formula & symmetry & method & average volume of rubidium atoms by Bader partitioning [Å³] & average volume of manganese atoms by Bader partitioning [Å³] & average volume of bromine atoms by Bader partitioning [Å³] & average volume of chlorine atoms by Bader partitioning [Å³] \\
\hline
RbMnBr$_{2}$Cl & #166 & r2SCAN+U+rVV10 & 29.2 & 11.6 & 36.0 & 31.6 \\